amorphous Al2O3 between TaN(001) electrodes, Al atom (bonded to 4 O at 1.75 to 1.85 Å; 3.4 Å into the amorphous Al2O3 from the electrode's outer plane) in a stack; LAK ΔSCF on r²SCAN geometries (remark: atoms' shifts narrowly missed their lab check; one small model of the interface; the stack has a lower, rebuilt form; the shift's zero is unsure by a few tenths of an eV; the frozen core made Al's shifts 12% off in test molecules); Al 2p binding energy shift relative to the average in amorphous Al2O3 at 3 to 5.5 Å from the metal: 0.20 eV
hydrogen-modified silicon (100) (starting surface: clean, p(2×2) asymmetric dimers, amount added: 8.5 atoms/nm²), recoil ejection of H from the surface, PKA: outermost H with 1 H–Si bond to the surface, direction: outward normal, cell: 1.18 nm², temperature: 0 K; r²SCAN molecular dynamics (remark: not checked against measurements); estimated final outward KE of ejected H following a recoil of 3.702 eV: 0.09 eV; estimated final outward KE of ejected H following a recoil of 5.207 eV: 1.65 eV
hydroxylated wurtzite ZnO(0001) surface with 5.6 OH per nm² in bridge sites, O atom (bonded to C, and to Zn of the surface; O-C 1.17 Å, O-surface Zn 2.27 Å) of intact adsorbed Mo(CO)6, surface concentration Γ = 0.92 nm⁻²; r²SCAN+rVV10 (remark: the slab has an unscreened polarization field; a bond of the surface opens); vertical position with respect to the top non-H surface atom prior to adsorption: 0.7 Å
the reactant complex of the gas-phase silylation GaF3 + Si2Cl6 → Ga(SiCl3)F2 + SiCl3F, singlet; PW6B95-D3(BJ)//ωB97X-D3(BJ) (remark: not checked against measurements); relative enthalpy at 298 K (vs. separated reactants): -51.3 kJ/mol
one Li atom on free-standing pristine graphene sheet under 2% biaxial tension, adsorbed state, relaxed; r²SCAN+rVV10 (remark: the spin state depends on the k-mesh); Hirshfeld spin moment of Li: 0.00 μB; net magnetic moment (spin): 0.0 μB
SiH2I2/RhSi(011) (MnP-type, b < a < c setting, Si-terminated) with 15.2 F/nm² preadsorbed, 1.58 nm² surface supercell; rev-vdW-DF2 (remark: the surface itself rearranges; the layer rearranges into a lower form than its reference; an adsorbed state may be short-lived; the layer has a lower arrangement that the search missed; may include a further rebuilding of the surface; the layer is metastable); adsorbate I–Si bond length: 2.46 Å; longest Si-H bond length in the adsorbate: 1.49 Å
double-layer MoSi2N4 with no interlayer rotation and AbBcBbA BcCaCcB stacking order, P_⊥ = 8 GPa, sites bottom → top, anions uppercase; rev-vdW-DF2 (remark: not checked against measurements); interlayer spacing d (between the facing atomic planes): 2.576 Å; potential step (top vacuum minus bottom vacuum): 357.4 mV; frequency of the shearing vibration between rigid layers: 31.7 cm-1; out-of-plane rigid-layer mode frequency: 62.6 cm-1; site-averaged interlayer electrostatic potential difference φ_upper − φ_lower: 349.2 mV
gas-phase reaction Ga(C2H5)3 + CH3CH2OH → Ga(CH3CH2O)(C2H5)2 + C2H6; PBE0-D3(BJ)//ωB97X-D3(BJ); H(products) − H(reactants) at 298 K: -90.5 kJ/mol
amorphous Ga-Zn oxide (Ga:Zn = 1:2), O atom (bonded to 2 Ga and 1 Zn; 2.29 Å from the defect) at an O vacancy (charge +2; the missing O was bonded to 3 Zn; nearest metals Zn at 1.8 Å, Zn at 1.9 Å, Ga at 3.0 Å, Ga at 3.1 Å and Ga at 3.2 Å); DFT (r2SCAN) (remark: such values missed their lab check; a learned potential made the glass; includes a lasting rearrangement of the glass); NQCC C_Q for ¹⁷O: 4.83 MHz; EFG tensor asymmetry: 0.22
the reaction SiH3CH3* → CH3* + SiH3* on Si-terminated CoSi2(111) precovered with 3.4 (EtCp) per nm², 1.49 nm² cell; RPBE//rev-vdW-DF2 (remark: the layer has a lower arrangement that the search missed; only an estimate, as no saddle converged; the clean surface's cell may differ in width); ΔE_TS relative to the clean surface (gas-phase reference for both): 1.95 eV
Mo(PF3)6(g) + 2 SiHCl3(g) + 2 H2(g) → MoSi2(s) + 6 PF3(g) + 6 HCl(g); RPBE//rev-vdW-DF2 (remark: this method missed its lab check, putting depositions too far uphill); Gibbs free energy of reaction at 200 °C and 1 bar partial pressure of each gas: -1.01 eV; Gibbs free energy of reaction at 300 °C and 1 bar partial pressure of each gas: -2.11 eV; Gibbs free energy of reaction at 400 °C and 1 bar partial pressure of each gas: -3.19 eV
Ti(CH2)Cl3–H bond-breaking step Ti(CH3)Cl3* → Ti(CH2)Cl3* + H* on Si-terminated C54-TiSi2(111) with 17.6 H nm⁻² preadsorbed, 1.36 nm² surface supercell; r²SCAN+rVV10//rev-vdW-DF2 (remark: the same calculation in rev-vdW-DF2 missed its lab check on clean surfaces' barriers; the layer has a lower arrangement that the search missed; the surface itself rearranges; the layer rearranges into a higher form than its reference, and a lower one may exist; the search may have missed a lower arrangement of the layer; may include a further rebuilding of the surface; the clean surface was searched harder than the layer); ΔE_TS relative to the clean surface (gas-phase reference for both): 0.85 eV
SiH3CH3* → SiH2CH3* + H* on Cl-precovered, Si-terminated Mo3Si(110) (8.9 Cl/nm²), 1.35 nm² surface supercell; r²SCAN+rVV10//rev-vdW-DF2 (remark: the same calculation in rev-vdW-DF2 missed its lab check on clean surfaces' barriers; the layer rearranges into a higher form than its reference, and a lower one may exist; only an estimate, as no saddle converged); E_a from the adsorbed reactant: 1.01 eV; reverse activation barrier from the separately adsorbed products: 0.58 eV; transition-state energy relative to the gas-phase reactant: 0.71 eV
elemental rhodium in Fm-3m, ledge along [1-10] on the (110)-oriented surface, vicinal (5 5 -1), 9.4 Å terraces, step height 1 ML, no reconstruction, Rh site with CN = 9 for r_cut = 3.20 Å; DFT-PBEsol; outward displacement from the bulk position normal to the vicinal surface: -0.05 Å; mean bond strain with respect to the bulk crystal: -1.3 %; centroid of the occupied d-projected DOS with respect to E_F: -2.68 eV
boron nitride in F-43m, point defect B_N, total magnetic moment 0 μB for q = +2 and 1 μB for q = +1; HSE06 + one-dimensional multiphonon theory (remark: the spin is unsure; such values missed their lab check badly, and real capture can be far faster); direct non-radiative multiphonon capture cross-section for holes at 300 K, defect initially in charge state +1: 2.7e-18 cm²; direct non-radiative multiphonon capture cross-section for holes at 150 K, defect initially in charge state +1: 3.1e-19 cm²; direct non-radiative multiphonon capture cross-section for holes at 450 K, defect initially in charge state +1: 7.3e-18 cm²; hole capture coefficient C_p at 300 K by direct multiphonon capture, initial charge state +1: 3.1e-11 cm³/s; apparent activation energy E_σ for hole capture at charge +1, from the cross-section near 300 K: 0.07 eV
reaction TaCp2* → Ta(Cp)* + (Cp)* on N-terminated ε-TaN(10-11); rev-vdW-DF2 (remark: this method missed its lab check; only an estimate, as no saddle converged); E_a from the adsorbed reactant: 1.01 eV